DFT results

* bare (100)-oriented TiN relative to amorphous Si₃N₄ with surface group densities of 4.3 nm⁻² for NH₂ and 4.3 nm⁻² for NH, initial uptake of (2,4-dimethylpentadienyl)(ethylcyclopentadienyl)ruthenium after the inhibitor ethanol (100 Pa; a full layer wherever it stays), gas-phase precursor at a pressure of 10 Pa: transition-state theory on optB88-vdW//r2SCAN+rVV10 (no better than guessing on published processes) (remark: r2SCAN+rVV10 missed its lab check on sticking probabilities; first steps on ideal surfaces, not a film's selectivity; one patch of a glass that a learned potential made; the limits are for a further step that takes 1 s or no time; the slab has a lower form; this approach missed its lab check on selectivity; uptake on Si3N4 is rough; uptake on TiN(100) is rough) lower limit of log10 of the uptake rate on TiN(100) over that on Si3N4 (150 °C) -67.4, upper limit of log10 of the uptake rate on TiN(100) over that on Si3N4 (150 °C) -59.4